{"formula": "In1 Ru2 Th2", "sg": "P4/mbm, No. 127", "xc": "DFT-r2SCAN", "magnetization M [μB/atom]": 0.0}
{"formula": "Cs2 Ga1 Li3 O4", "sg": "Ibam, No. 72", "xc": "DFT-r2SCAN", "magnetization M [μB/atom]": 0.0}
{"formula": "Sc2OsZn", "sg": "Fm-3m", "xc": "r2SCAN+rVV10", "magnetization M [μB/atom]": 0.0}
{"formula": "K3VO4·3H2O", "sg": "R3", "xc": "DFT-r2SCAN", "magnetization M [μB/atom]": 0.0}
{"formula": "As3 Si1 Zr2", "sg": "Pmc21, No. 26", "xc": "DFT-r2SCAN", "magnetization M [μB/atom]": 0.0}
{"formula": "Bi2 Hf2 Pd1", "sg": "I4/mmm, No. 139", "xc": "DFT-r2SCAN", "magnetization M [μB/atom]": 0.0}
{"formula": "Hf1 O3 Pb1", "sg": "Pna21, No. 33", "xc": "DFT-r2SCAN", "magnetization M [μB/atom]": 0.0}
{"formula": "Ba2 Mn2 O5", "sg": "Pbam, No. 55", "xc": "r2SCAN+U", "magnetization M [μB/atom]": 0.0}